Simulation summary

HSEsol predicts that Zr2Ru3IrSi2Ge (Amm2) has an atomic volume of 14.8 A^3/atom.